Simulation summary

HSE06 gives tetragonal BaNi4Si4Sr3 in I4mm, #107 (at 4 GPa) a D(E) averaged from about 0.4 eV below to about 0.4 eV above EF of 0.502 states/eV per atom.
PBEsol predicts that rhombohedral CdPb4STe4 in R3m, #160 has a harmonic mean of the directional hole effective masses of 0.198 m_0, a Hill shear modulus of 20.60 GPa, a VRH Young's modulus of 54.29 GPa, a C11 of 76.17 GPa and a C12 of 35.30 GPa.
r²SCAN+D3(BJ) predicts that InAlTe3 in Cmc21 (remark: without LO-TO splitting) has a highest phonon wavenumber at q = 0 (without LO–TO splitting) of 344 cm⁻¹.
r²SCAN+rVV10 predicts that tetragonal Cl4Cu2Fe in I-42m, #121 has a formation energy of -0.81 eV per atom.